tantalum niobium nitride (TaNb5N6) in Cm, +1.5% biaxial strain in the (001) plane
functional: PET-OMAD-S (machine-learned potential)
E_strain: 8.245 meV/atom
average in-plane normal stress (+ tensile, − compressive): 8.271 GPa

H2MnO2, nanosheet, +1% biaxial strain in its plane
functional: HSE
maximum site-projected spin moment: 4.607 Bohr magnetons

Ge3Si7 in Cm, +2% biaxial strain in the (100) plane
functional: PBE0@PBE
theoretical band gap: 1.47 eV
experiment: Si0.70Ge0.30 (alloy, amorphous): optical gap = 1.5 eV (film, hydrogenated amorphous alloy)

scandium tantalum oxide (ScTaO4) in C2/c
functional: GGA-PBE
atomic volume: 11.3 Å³ per atom